Calculated properties

Ta<sub>2</sub>Ni<sub>3</sub>Ge (space group P6<sub>3</sub>/mmc)
functional: DFT (r2SCAN)
main component V<sub>zz</sub> of the EFG tensor at Ta: -5.65 ×10²¹ V/m²
η<sub>Q</sub>(Ta): 0.00
magnitude of e²qQ/h at the Ta site: 433 MHz
highest ν<sub>NQR</sub>(Ta): 92.7 MHz
main component V<sub>zz</sub> of the EFG tensor at Ni: 0.60 ×10²¹ V/m²
η<sub>Q</sub>(Ni): 0.67

La<sub>2</sub>GeI<sub>2</sub> (space group R-3m)
functional: r2SCAN+rVV10
main component V<sub>zz</sub> of the EFG tensor at La: -0.059 ×10²¹ V/m²
η<sub>Q</sub>(La): 0.00
magnitude of e²qQ/h at the La site: 0.294 MHz
highest ν<sub>NQR</sub>(La): 0.063 MHz
main component V<sub>zz</sub> of the EFG tensor at Ge: 0.25 ×10²¹ V/m²
η<sub>Q</sub>(Ge): 0.00

HgCdTeS (space group R3m)
functional: r2SCAN+rVV10
main component V<sub>zz</sub> of the EFG tensor at Cd: 2.42 ×10²¹ V/m²
η<sub>Q</sub>(Cd): 0.00
main component V<sub>zz</sub> of the EFG tensor at Te: 3.37 ×10²¹ V/m²
η<sub>Q</sub>(Te): 0.00
main component V<sub>zz</sub> of the EFG tensor at S: 0.36 ×10²¹ V/m²
η<sub>Q</sub>(S): 0.00

Sc<sub>6</sub>GeP<sub>2</sub>Te<sub>3</sub> (space group C2/m)
functional: DFT (r2SCAN)
main component V<sub>zz</sub> of the EFG tensor at Ge: 0.70 ×10²¹ V/m²
η<sub>Q</sub>(Ge): 0.14
magnitude of e²qQ/h at the Ge site: 3.31 MHz
highest ν<sub>NQR</sub>(Ge): 0.551 MHz
main component V<sub>zz</sub> of the EFG tensor at P: -0.18 ×10²¹ V/m²
η<sub>Q</sub>(P): 0.22

CuNi<sub>4</sub>InSe<sub>8</sub> (space group F-43m)
functional: DFT (r2SCAN)
main component V<sub>zz</sub> of the EFG tensor at Cu: 0.00 ×10²¹ V/m²
main component V<sub>zz</sub> of the EFG tensor at Ni: -1.22 ×10²¹ V/m²
η<sub>Q</sub>(Ni): 0.00
magnitude of e²qQ/h at the Ni site: 4.77 MHz
highest ν<sub>NQR</sub>(Ni): 2.38 MHz
main component V<sub>zz</sub> of the EFG tensor at In: 0.00 ×10²¹ V/m²

SmPdSi (space group Pnma)
functional: DFT (r2SCAN)
main component V<sub>zz</sub> of the EFG tensor at Pd: 5.81 ×10²¹ V/m²
η<sub>Q</sub>(Pd): 0.49
magnitude of e²qQ/h at the Pd site: 92.8 MHz
highest ν<sub>NQR</sub>(Pd): 26.7 MHz
main component V<sub>zz</sub> of the EFG tensor at Si: 2.44 ×10²¹ V/m²
η<sub>Q</sub>(Si): 0.01

Sr<sub>2</sub>Cu<sub>4</sub>GaSn<sub>3</sub> (space group P-4m2)
functional: DFT (r2SCAN)
main component V<sub>zz</sub> of the EFG tensor at Sr: 1.93 ×10²¹ V/m²
η<sub>Q</sub>(Sr): 0.30
magnitude of e²qQ/h at the Sr site: 14.2 MHz
highest ν<sub>NQR</sub>(Sr): 2.35 MHz
main component V<sub>zz</sub> of the EFG tensor at Ga: -4.82 ×10²¹ V/m²
η<sub>Q</sub>(Ga): 0.00

CaYRh<sub>2</sub>Zn (space group Imm2)
functional: DFT (r2SCAN)
main component V<sub>zz</sub> of the EFG tensor at Rh: -13.4 ×10²¹ V/m²
η<sub>Q</sub>(Rh): 0.65
main component V<sub>zz</sub> of the EFG tensor at Zn: 9.00 ×10²¹ V/m²
η<sub>Q</sub>(Zn): 0.47
magnitude of e²qQ/h at the Zn site: 26.6 MHz
highest ν<sub>NQR</sub>(Zn): 7.66 MHz